When Ti₃Mo₂Si₃ (titanium molybdenum silicide) (Amm2) is calculated with r2SCAN meta-GGA, the d_NN(Mo–Si) is 2.51 Å, the shortest Ti–Ti bond length is 2.51 Å and the d_NN(Ti–Si) is 2.55 Å.
We ran r2SCAN+U on SrFePuO₅ (strontium iron plutonium oxide) (C2/c) and found that its d_NN(Fe–O) is 1.88 Å, its d_NN(Pu–O) is 2.10 Å and its d_NN(Sr–O) is 2.45 Å.
When intermetallic Pt₂FeGa (P4/mmm) is calculated with r2SCAN meta-GGA, the d_NN(Pt–Fe) is 2.70 Å and the d_NN(Pt–Ga) is 2.70 Å.
When Rb₄RuH₆ (rubidium ruthenium hydride) (R3̄c) is calculated with r2SCAN meta-GGA, the d_NN(Ru–H) is 1.77 Å and the d_NN(Rb–H) is 2.79 Å.
When RbBiVI₆ (rubidium bismuth vanadium iodide) (P312) is calculated with r2SCAN+U+rVV10, the d_NN(V–I) is 2.88 Å, the d_NN(Bi–I) is 3.08 Å and the d_NN(Rb–I) is 3.57 Å.
We ran r2SCAN+U on Y2CoPtO6 (P21/c) and found that its d_NN(Pt–O) is 2.02 Å, its d_NN(Co–O) is 2.05 Å and its d_NN(Y–O) is 2.24 Å.
We ran r2SCAN meta-GGA on intermetallic YPdZn (Cmcm) and found that its d_NN(Pd–Zn) is 2.70 Å and its d_NN(Y–Pd) is 2.89 Å.
When Cs4RbK3F8 (R-3m) is calculated with r2SCAN meta-GGA, the d_NN(K–F) is 2.74 Å, the d_NN(Rb–F) is 2.79 Å and the d_NN(Cs–F) is 2.92 Å.
We ran r2SCAN meta-GGA on CrMnP (chromium manganese phosphide) (P6̄2m) and found that its d_NN(Mn–P) is 2.35 Å and its d_NN(Cr–P) is 2.46 Å.
When Rb₂Fe(SO₄)₂·6H₂O (P2₁/c) is calculated with r2SCAN+U, the d_NN(H–O) is 0.98 Å, the d_NN(S–O) is 1.48 Å, the d_NN(Fe–O) is 2.07 Å and the d_NN(Rb–O) is 2.87 Å.
When GeTa₃(PO₄)₆ (R3) is calculated with r2SCAN meta-GGA, the d_NN(P–O) is 1.52 Å, the d_NN(Ge–O) is 1.87 Å and the d_NN(Ta–O) is 1.95 Å.
When intermetallic AgBi₃ (Imm2) is calculated with r2SCAN+rVV10, the d_NN(Ag–Bi) is 3.00 Å.